r2SCAN+rVV10 gives KSrPS4 (space group Pnma, orthorhombic) an average on-site force constant of K of 22 N/m, an average on-site force constant of Sr of 76 N/m, an average on-site force constant of P of 388 N/m and an average on-site force constant of S of 141 N/m.
r2SCAN gives pentatitanium trisilicide (Ti5Si3) (space group I4/mcm, tetragonal) an average on-site force constant of Ti of 163 N/m and an average on-site force constant of Si of 183 N/m.